SnGeTe2 (#166)
functional: r2SCAN+rVV10
first-stage gravimetric tellurium release capacity: 28.6 %

NaAsTe2 (#15)
functional: r2SCAN+rVV10
first-stage gravimetric tellurium release capacity: 54.2 %